DFT results

Within HSE03+SOC, GePtW (space group Pnma, orthorhombic) (at the lattice parameters of TiPtGe) is found to have a theoretical band gap of 0.0 eV.
Al3Ni3Ru2Si2 (space group Amm2, orthorhombic) (under biaxial strain of +1% in the (001) plane) was studied in PBEsol, where its theoretical band gap equals 0.0 eV.
Cd4Po2SSe (space group Ama2, orthorhombic) was studied in PET-MAD-S 1.6 (machine-learned potential), where its bulk modulus equals 43 GPa.
Within MS-B86bl, As2MnRhSr (space group F222, orthorhombic) is found to have a density of states within about 0.4 eV of the Fermi level of 0.477 states/eV per atom and a largest spin moment on one atom of 3.107 μB.
Within HSE06, AlO7ScZn4 (space group P63/mmc, hexagonal) is found to have a theoretical band gap of 3.7 eV.
Within r2SCAN-L, Ag2AlZn5 (space group I4/mmm, tetragonal) (initial structure: I4mm) (remark: doubtful: it includes the strain energy of another functional's geometry) is found to have an energy relative to the I4/mmm structure of -0.020 meV/atom.
CSi (space group P3m1, trigonal) ((11-20)-plane biaxial strain: +2%, cell clamped out of plane) was studied in r2SCAN50, where its theoretical band gap equals 5.0 eV. Experiment gives unstrained CSi (6H, P63mc) a band gap of 3.0 eV (300 K).
Within rSCAN, MoNb2Ru (space group P4/mmm, tetragonal) is found to have a theoretical band gap of 0.0 eV.
Within Hartree-Fock, BiP3Y4 (space group Pm-3m, cubic) is found to have a volume of 27 Å³/atom.
Co3HfTa2Zn6 (space group Cmm2, orthorhombic) (at the lattice parameters of HfTa2Rh3Zn6) was studied in PBEsol, where its density of states within about 0.4 eV of the Fermi level equals 0.678 states/eV per atom.
Ge7HfN8O4 (space group Imm2, orthorhombic) was studied in PBEsol (remark: doubtful: the gap is so narrow that the bands may be crossed or inverted), where its theoretical band gap equals 0.1 eV.
CO2 (space group Cmce, orthorhombic) (under 2 GPa) was studied in r²SCAN, where its electron effective mass equals 0.72 m_e.